We ran WC on orthorhombic FePt2Pd (Pmmm, orthorhombic) (using the FePt2Ni cell parameters) and found that its computed band gap Eg is 0.00 eV.